[r2SCAN meta-GGA] beta-Si3N4, Si_{N}–C_{N} center, global-minimum configuration found for each charge state (remark: the pair may not be bound; not checked against measurements): lowest principal value of the defect elastic dipole, q = -2, Fermi energy at the valence-band maximum (expansion positive) = 5.7 eV, P2 (principal elastic dipole components ordered P1 ≤ P2 ≤ P3, positive = expansive), q = -2, EF = E_VBM = 31.8 eV, elastic dipole tensor, max. principal value (q = -2, EF at VBM, > 0 for expansion) = 39.6 eV
[DD-r2SCAN] HfO2 [Pca21, no. 29], Sc_{Hf}–Mg_{Hf} center, global-minimum configuration found for each charge state (remark: not checked against measurements): lowest principal value of the defect elastic dipole, q = -1, Fermi energy at the valence-band maximum (expansion positive) = -5.7 eV, P2 (principal elastic dipole components ordered P1 ≤ P2 ≤ P3, positive = expansive), q = -1, EF = E_VBM = 6.1 eV, elastic dipole tensor, max. principal value (q = -1, EF at VBM, > 0 for expansion) = 10.5 eV
[DD-r2SCAN] GaAs, Si_{Ga}–Mg_{Ga} center, global-minimum configuration found for each charge state: lowest principal elastic dipole moment at charge 0 (positive sign: defect expands the lattice) = 1.4 eV, median of the three elastic dipole tensor eigenvalues for the defect with charge 0 (positive when the crystal tends to expand) = 1.8 eV, elastic dipole tensor, max. principal value (q = 0, > 0 for expansion) = 2.2 eV
[DD-r2SCAN] cubic Y2O3 [Ia-3, no. 206], C_{i} center, at the lowest point of the migration energy curve (remark: a rival form or path lies close; not checked against measurements): lowest principal value of the defect elastic dipole, q = -2, Fermi energy at the valence-band maximum (expansion positive) = 5.6 eV, P2 (principal elastic dipole components ordered P1 ≤ P2 ≤ P3, positive = expansive), q = -2, EF = E_VBM = 8.3 eV, elastic dipole tensor, max. principal value (q = -2, EF at VBM, > 0 for expansion) = 21.6 eV
[r2SCAN meta-GGA] cubic ZnS, Va_{Zn}–Na_{Zn} center, global-minimum configuration found for each charge state (remark: not checked against measurements): lowest principal value of the defect elastic dipole, q = -1, Fermi energy at the valence-band maximum (expansion positive) = -6.0 eV, P2 (principal elastic dipole components ordered P1 ≤ P2 ≤ P3, positive = expansive), q = -1, EF = E_VBM = 4.4 eV, elastic dipole tensor, max. principal value (q = -1, EF at VBM, > 0 for expansion) = 6.2 eV
[HSE06 hybrid DFT] alpha-Al2O3, Zr_{Al}–N_{O} center, global-minimum configuration found for each charge state (remark: the supercell may bias an open shell's anisotropy; not checked against measurements): lowest principal value of the defect elastic dipole, q = -1, Fermi energy at the valence-band maximum (expansion positive) = 14.5 eV, P2 (principal elastic dipole components ordered P1 ≤ P2 ≤ P3, positive = expansive), q = -1, EF = E_VBM = 27.6 eV, elastic dipole tensor, max. principal value (q = -1, EF at VBM, > 0 for expansion) = 31.3 eV
[r2SCAN meta-GGA] diamond-cubic Ge [Fd-3m], In on Ge's site next to S on Ge's site, in its lowest form at each charge: lowest principal value of the defect elastic dipole, q = +1, Fermi energy at the valence-band maximum (expansion positive) = 4.3 eV, P2 (principal elastic dipole components ordered P1 ≤ P2 ≤ P3, positive = expansive), q = +1, EF = E_VBM = 5.8 eV, elastic dipole tensor, max. principal value (q = +1, EF at VBM, > 0 for expansion) = 5.8 eV
[r2SCAN meta-GGA] BN [F-43m, no. 216], S_{N}–Be_{B} center, global-minimum configuration found for each charge state (remark: not checked against measurements): lowest principal elastic dipole moment at charge 0 (positive sign: defect expands the lattice) = 24.7 eV, median of the three elastic dipole tensor eigenvalues for the defect with charge 0 (positive when the crystal tends to expand) = 29.2 eV, elastic dipole tensor, max. principal value (q = 0, > 0 for expansion) = 29.2 eV